Calculated properties

compound	symmetry	system	method	remark	result
Au2CuY	P4/mmm, no. 123	-	PBEsol	-	lowest zone-center optical phonon frequency (negative if imaginary) 39.55 cm-1
Cr5Mo3	P4/mmm, no. 123	-	HSE06	-	lowest zone-center optical phonon frequency (negative if imaginary) 55.41 cm-1
Ti2Ag	I4/mmm	-	MACE-MPA-0 (machine-learned potential)	-	lowest zone-center optical phonon frequency (negative if imaginary) 112.9 cm-1
HfSe2Te2Ti	P2/m, no. 10	-	HSE06+D3(BJ)	-	lowest zone-center optical phonon frequency (negative if imaginary) -181.2 cm-1
Pb3S4Sn	C2/m, no. 12	-0.75% isotropic strain within the (001) plane	PBEsol	doubtful: differences from other cells or methods may come from unequal k-meshes, smearings or other settings	lowest zone-center optical phonon frequency (negative if imaginary) 50.26 cm-1
GaAs	P42/mnm	-	r²SCAN	-	lowest zone-center optical phonon frequency (negative if imaginary) 20.18 cm-1
Ti3MoCN3	R3m	-	PET-MAD-S 1.6 (machine-learned potential)	-	lowest zone-center optical phonon frequency (negative if imaginary) 108.3 cm-1
Mo3Ta2	Fmmm, no. 69	-	HSE06	-	lowest zone-center optical phonon frequency (negative if imaginary) 84.09 cm-1
Br2GaI	C2/m, no. 12	-	r2SCAN+D3(BJ)	-	lowest zone-center optical phonon frequency (negative if imaginary) 25.48 cm-1
Pd2Zr	I4/mmm, no. 139	in the TiPd2 lattice	N12	-	lowest zone-center optical phonon frequency (negative if imaginary) 176.8 cm-1
SnSe2	I-42d	on the lattice of GeSe2	PBEsol	-	lowest zone-center optical phonon frequency (negative if imaginary) 42.17 cm-1
FInO3Pb2	P4/nmm, no. 129	-	HISS	-	lowest zone-center optical phonon frequency (negative if imaginary) -130.9 cm-1
LiCuGa2Se2S2	C2	-2.4% biaxial strain in the (010) plane	PET-OMat-S+D3(BJ) (machine-learned potential)	-	lowest zone-center optical phonon frequency (negative if imaginary) 65.27 cm-1
Ga2In3P4Sb	Cm, no. 8	[100], [010] shear strain component = +0.75%	PBEsol	-	lowest zone-center optical phonon frequency (negative if imaginary) 53.74 cm-1
Al5Ta3	Pmmm, no. 47	-	PBEsol	-	lowest zone-center optical phonon frequency (negative if imaginary) 106.6 cm-1; λep 0.474; conduction-electron mean free path at 300 K 5.834 nm
AlAuMgPt	F-43m, no. 216	-	PBEsol	-	lowest zone-center optical phonon frequency (negative if imaginary) 77.82 cm-1; λep 0.615; conduction-electron mean free path at 300 K 12.19 nm
Ag2AsBiO6	C2, no. 5	-	optPBE-vdW	-	lowest zone-center optical phonon frequency (negative if imaginary) 62.22 cm-1
CSiSn	P3m1, no. 156	-	r²SCAN	-	lowest zone-center optical phonon frequency (negative if imaginary) 54.34 cm-1
D022 NbAl3	I4/mmm	-2.4% biaxial strain in the (110) plane, other dimensions held	r²SCAN	-	lowest zone-center optical phonon frequency (negative if imaginary) 189.7 cm-1
Sc2Se4Sn	Fd-3m, no. 227	-	PBEsol	-	lowest zone-center optical phonon frequency (negative if imaginary) 56.94 cm-1; double refraction (ne − no) 0.000
Sn2HfGeAs4	Cm	-	PET-MAD-S 1.6 (machine-learned potential)	-	lowest zone-center optical phonon frequency (negative if imaginary) -44.91 cm-1
BeSTe2Zn2	P63mc, no. 186	-3% isotropic strain within the (11-20) plane	PBEsol	-	lowest zone-center optical phonon frequency (negative if imaginary) 25.39 cm-1
Ga2PdSrZn	I-4m2, no. 119	-	HSE06	-	lowest zone-center optical phonon frequency (negative if imaginary) 18.04 cm-1
IrPd7	Fm-3m, no. 225	-	PET-MAD-S 1.6 (machine-learned potential)	-	lowest zone-center optical phonon frequency (negative if imaginary) 95.28 cm-1